Simulation summary

Compound & Theory & Remark & Activation barrier for migration [eV] \\
\hline
diffusion of the interstitial O in bulk CsCl-type NiAl & RPBE & not checked against measurements & 0.09 \\